{"formula": "In2Al6P5As3", "sg": "P3m1, trigonal", "case": "neutral indium vacancy (V_{In}) (next to 4 P), 64-atom supercell, elemental reference states", "xc": "MS1", "remark": "doubtful: it includes the strain energy of another functional's geometry", "formation energy [eV]": 3.72}
{"formula": "In5AlAs3Sb3", "sg": "Pm", "case": "neutral H interstitial, 24-atom cell, from the pure elements", "xc": "LDA", "remark": "doubtful: it includes the strain energy of another functional's geometry", "formation energy [eV]": 0.97}
{"formula": "Sc4PdAu2Ga", "sg": "R-3m, rhombohedral", "case": "neutral palladium-on-gold antisite (Pd_{Au}), 32-atom supercell, elemental reference states", "xc": "GGA-PBEsol", "formation energy [eV]": -0.15}
{"formula": "Ba6RhPd", "sg": "C2/m, monoclinic", "case": "neutral palladium vacancy (V_{Pd}), 32-atom supercell, elemental reference states", "xc": "r²SCAN", "formation energy [eV]": 1.17}
{"formula": "InGaAl4Sb6", "sg": "Pm, monoclinic", "case": "neutral gallium vacancy (V_{Ga}), 48-atom supercell, elemental reference states", "xc": "r2SCAN+rVV10", "remark": "doubtful", "formation energy [eV]": 2.41}
{"formula": "HfTaS2Se2", "sg": "P3m1, trigonal", "case": "neutral sulfur-on-selenium antisite (S_{Se}) (next to 3 Hf), 24-atom supercell, elemental reference states", "xc": "HSE06+D3(BJ)", "remark": "doubtful: it includes the strain energy of another functional's geometry", "formation energy [eV]": -0.55}
{"formula": "Ir3RhSi4", "sg": "Pm, monoclinic", "case": "neutral native iridium interstitial (Ir_{i}), 32-atom supercell, elemental reference states", "xc": "MS-B86bl", "remark": "doubtful: it includes the strain energy of another functional's geometry", "formation energy [eV]": 3.01}
{"formula": "BeZnTe2", "sg": "P3m1, trigonal", "case": "neutral zinc-on-tellurium antisite (Zn_{Te}) (next to 1 Be and 3 Zn), 36-atom supercell, elemental reference states", "xc": "PET-MAD-S 1.6 (machine-learned potential)", "formation energy [eV]": 3.59}
{"formula": "Fe2CoNi3", "sg": "Cmmm, orthorhombic", "case": "neutral cobalt-on-nickel antisite (Co_{Ni}) (next to 2 Co, 6 Fe and 4 Ni), 36-atom supercell, elemental reference states", "xc": "HSE06", "remark": "doubtful: it includes the strain energy of another functional's geometry", "formation energy [eV]": 0.36}
{"formula": "Ag5In3", "sg": "P3m1", "case": "neutral Ag vacancy (site 4 of 5), 32-atom cell, Ag-rich", "xc": "N12", "remark": "doubtful: it includes the strain energy of another functional's geometry", "formation energy [eV]": 0.84}
{"formula": "La2RhNi3Si4", "sg": "P-4m2, tetragonal", "case": "neutral silicon vacancy (V_{Si}) (site 1 of 3), 30-atom supercell, elemental reference states", "xc": "GGA-PBEsol", "formation energy [eV]": 2.55}
{"formula": "CoPtNi2", "sg": "I-4m2, tetragonal", "case": "neutral nickel-on-platinum antisite (Ni_{Pt}), 32-atom supercell, elemental reference states", "xc": "r²SCAN", "formation energy [eV]": 0.57}
{"formula": "TiRhCuSn", "sg": "F-43m, cubic", "case": "neutral copper vacancy (V_{Cu}), 32-atom supercell, elemental reference states", "xc": "PET-OMat-S (machine-learned potential)", "formation energy [eV]": -0.35}
{"formula": "InGaF6", "sg": "P-31c, trigonal", "case": "neutral gallium-on-indium antisite (Ga_{In}), 48-atom supercell, elemental reference states", "xc": "PET-OMat-S (machine-learned potential)", "formation energy [eV]": -0.04}
{"formula": "La3P2", "sg": "R-3m", "case": "neutral La vacancy (3-fold site), 35-atom cell, P-rich", "xc": "vdW-DF2", "remark": "doubtful: it includes the strain energy of another functional's geometry", "formation energy [eV]": 0.10}
{"formula": "MgCd4Se2Te3", "sg": "Cm", "case": "neutral Cd vacancy (next to 3 Se and 1 Te), 30-atom cell, from the pure elements", "xc": "PET-OMat-S+D3(BJ) (machine-learned potential)", "formation energy [eV]": 2.94}